| Formula | Case | Method | Shortest bond of Ge (at its best place at the wall) [Å] | Bader charge of Ge (at its best place at the wall) [e] | Shortest bond of Ge (in its preferred domain) [Å] | Bader charge of Ge (in its preferred domain) [e] |
|---|---|---|---|---|---|---|
| germanium substituting for aluminum at the 180-degree domain wall on (11-20) in wurtzite AlN | defect in the +1 charge state, armchair inversion domain wall, 1 defect/107 Å² of wall | r2SCAN+rVV10 | 1.87 | 2.08 | 1.87 | 2.08 |